Calculated properties

We ran PBEsol on Zn3InAlSe6 (R3, No. 146) (+3% (0001) biaxial strain, out-of-plane dimension fixed) and found that its CBM effective mass is 0.13 m0.